inward diffusion of H at the Ru(10-10) surface, the most weakly bound atom of an adsorbed layer of 10.1 H atoms/nm² (7 per cell), with the others left on the surface, from its most stable site up to 2.15 Å deep to that 2.15 to 4.3 Å deep
functional: rev-vdW-DF2
remark: not checked against measurements; the saddle leads to a state with another adatom moved
overall activation energy (no ZPE): 0.65 eV
zero-point energy correction to the barrier: 0.06 eV
attempt frequency at 300 °C: 8.7e+12 s⁻¹

wurtzite GaN with Fe on 4.17% of the cation sites, stress-free, one quasi-random Ga46Fe2N48 cell, lowest unconstrained path found for polarization reversal in 48 formula units
functional: HSE06 on r²SCAN+rVV10 geometries
theoretical electronic band gap (at the transition state): 3.04 eV

zircon-type ZrSiO4, La substituting for Zr paired with a vacant O site, charge -2, spin 1/2, about Cs symmetry, nucleus: Zr with 7 O at 2.13 to 2.32 Å, with the most spin
functional: r²SCAN on HSE06 geometries
local spin population from Voronoi analysis: 0.479 electrons

hydroxylated α-Al2O3(0001) (15.3 bridging OH/nm²), O atom (in C10H14IrO4; bonded to C and Ir; O-C 1.28 Å, O-Ir 1.99 Å; one of 2 alike) of the adsorbed product of the step O-H* + Ir(acac)3 → O-Ir(acac)2* + Hacac, 0.73 nm⁻² coverage
functional: r²SCAN on r²SCAN+rVV10 geometries
remark: the product may have lower forms
spread of the O 1s initial-state shifts across like atoms (highest minus lowest): 0.17 eV

InGaZnO4:Pb (R3m, 25% substitution on the Ga site, [Pb] = 3.1×10²¹ cm⁻³), Ga and Zn ordered into separate layers, periodic impurities in the neutral charge state, lattice vectors from r2SCAN before doping, SOC off
functional: TASK on r²SCAN geometries
remark: not checked against measurements; its carriers are neither clearly free nor bound
theoretical mean position of the majority-spin Pb s level in the band gap with respect to the valence band top: 1.98 eV
theoretical lower band edge of the majority-spin Pb s defect band within the gap, above E_V: 1.36 eV
theoretical upper band edge of the in-gap Pb s level (majority spin) above the VB edge: 2.24 eV
percent occupancy of the majority-spin Pb s level in the forbidden gap: 86 %
Pb-projected weight of the majority-spin Pb s level within the bandgap: 36 %

amorphous In-Zn oxide (In:Zn = 1:2), O atom (bonded to 2 In and 2 Zn; 3.54 Å from the defect) at interstitial H (charge -1; as a hydroxyl; nearest metals Zn at 2.2 Å, In at 2.5 Å, Zn at 2.5 Å, Zn at 2.6 Å and Zn at 2.7 Å)
functional: DFT-r2SCAN
remark: such values missed their lab check; a learned potential made the glass; it may ionize in a larger cell; metals trap two of the electrons, and in HSE06 such forms are almost never as stable as charge +1; includes a lasting rearrangement of the glass
C_Q (e²qQ/h) of ¹⁷O: 1.61 MHz
η_Q: 0.80

amorphous In-Zn oxide (In:Zn = 1:1), O atom (bonded to 2 In and 2 Zn; 3.52 Å from the defect) at an O vacancy holding two H (charge 0; as two H on metals; the missing O was bonded to 3 In and 1 Zn; nearest metals Zn at 1.9 Å, In at 2.1 Å, In at 2.2 Å, In at 2.8 Å and In at 3.0 Å)
functional: LAK on r²SCAN geometries
remark: such values missed their lab check; a learned potential made the glass
C_Q (e²qQ/h) of ¹⁷O: 2.50 MHz

reaction MoCp2* + H* → Mo(Cp)* + CpH* on Si-terminated Mo5Si3(110)
functional: harmonic transition-state theory on rev-vdW-DF2
remark: this method missed its lab check on barriers; the saddle is only one stage's, and another may be higher; the barrier may be far too high, as the path may not begin at the reactant's lowest pose; DFT didn't follow the whole path; the saddle is mainly another motion than the bond's breaking
common logarithm of the rate constant of the forward reaction in s⁻¹ per site, at 200 °C and unit coverages: -10.0
common logarithm of the rate constant of the forward reaction in s⁻¹ per site, at 300 °C and unit coverages: -6.0
common logarithm of the rate constant of the forward reaction in s⁻¹ per site, at 400 °C and unit coverages: -3.2
common logarithm of the rate constant of the back reaction in s⁻¹ per site, at 300 °C and unit coverages: -12.0

β-Ga2O3 (C2/m) with Se on 4.17% of the Ga sites (1.6×10²¹ cm⁻³), periodic array of neutral dopants, site beside 4 O, at the undoped r2SCAN lattice, second-lowest competing form, site symmetry m
functional: DFT-r2SCAN
remark: not checked against measurements
energy relative to the preferred form with site symmetry m: 0.29 eV
mean NN distance d_NN of Se: 2.050 Å
minimum nearest-neighbour distance of Se: 1.846 Å
maximum nearest-neighbor (NN) distance d_max of Se: 2.478 Å
displacement of the Se atom from its ideal lattice site: 0.44 Å

rutile GeO2(110) covered by 5.6 terminal F and 5.6 bridging F atoms per nm², etch step *GeF2 + *O + HF(g) + H2O(g) → *GeF2-F + *O-H + H2O(g) (HF splitting its H-F bond over GeF2 and O, with H2O as the proton's relay), one Ge whose initial neighbour distances are O 1.84, O 1.84, O 1.86, O 1.86, F 1.92, F 1.92 Å, in a 1.07 nm² cell
functional: r²SCAN+rVV10
remark: other bonds change too; sensitive to the slab's thickness; the saddle covers only part of the step
theoretical E_gap (thin slab, incl. surface states, TS): 2.75 eV

4H-SiC [P63mc], Fe on Si's site, 4H polytype, hexagonal (h) Si site, charge +2, 2 unpaired electrons
functional: HSE06 (partly with r²SCAN force constants) + T-matrix
remark: not checked against measurements; the defect's scattering is probably a little low; a charged defect's resonance can depend on the cell's size; leaves out scattering by the defect's spin or reorientation; from a small supercell, whose images affect the defect strongly
lowest frequency of resonant phonon scattering, identified from phase shifts, sharp or broad: 6.6 THz

gaseous SiH2FBr, name: bromofluorosilane
functional: G0W0@ωB97X-D3(BJ)//ωB97X-D3(BJ)
binding energy of occupied level 7 counted down from the HOMO, degenerate levels counted once: 19.4 eV